Computed values

PW6B95-D3(BJ)//ωB97X-D3(BJ) gives the reactant complex of the gas-phase protolysis Al(OH)Cl2 + H2O → Al(OH)2Cl + HCl (singlet) (remark: not checked against measurements) a relative enthalpy ΔH at 298 K (isolated reactants taken as zero) of -103.6 kJ/mol.
PBE0-D3(BJ)//ωB97X-D3(BJ) gives the product complex of the gas-phase protolysis Ru(dmpd)2 + HI → Ru(dmpd)I + Hdmpd (singlet; Hdmpd: 2,4-dimethyl-1,3-pentadiene, dmpd: 2,4-dimethylpentadienyl) (remark: not checked against measurements) a relative enthalpy ΔH at 298 K (isolated reactants taken as zero) of -100.6 kJ/mol.
PBE0-D3(BJ)//ωB97X-D3(BJ) predicts that the reactant complex of the gas-phase abstraction Pt(CH3)3Cp + CH3 → Pt(CH2)(CH3)2Cp + CH4 (doublet) (remark: not checked against measurements) has a relative enthalpy ΔH at 298 K (isolated reactants taken as zero) of -3.4 kJ/mol.
PBE0-D3(BJ)//ωB97X-D3(BJ) predicts that the gas-phase adduct of HfI₄ with CH₃SH preceding protonolysis to Hf(CH₃S)I₃ and HI (total electron spin 0) (remark: not checked against measurements) has a relative enthalpy ΔH at 298 K (isolated reactants taken as zero) of -61.7 kJ/mol.